Simulation summary

We ran r²SCAN on interstitial Cl in amorphous InGaZnO4 (cooled at 270 K/ps) (charge -1, as a chloride ion, with Cl bonded to Zn at 2.27 Å, Zn at 2.31 Å, Zn at 2.80 Å) (remark: a learned potential made the glass) and found that its highest harmonic wavenumber of the defect's atoms, with the host held is 302 cm-1 and its Bader charge of that Cl is -0.66 e.